| Compound | Symmetry | System | Theory | Band gap by G0W0 from r2SCAN with spin-orbit coupling [eV] | Splitting of the conduction edge between the spins by G0W0 from r2SCAN with spin-orbit coupling [eV] | Margin from the conduction edge up to the lowest empty d level by G0W0 from r2SCAN with spin-orbit coupling [eV] |
|---|---|---|---|---|---|---|
| CaCoTc2O6 | R3 | start: r²SCAN | spin-polarised G0W0 from r2SCAN (with PBE+U's spin-orbit coupling added) | 1.73 | 0.30 | 0.00 |